Simulation summary

Q: What does hybrid DFT (HSE06) give for a (100) film of Co3Pt4Ni2 (about 8 Å thick (on the ordered crystal's own axes), with Pd for the outermost Pt)?
A: The work function Φ is 4.14 eV.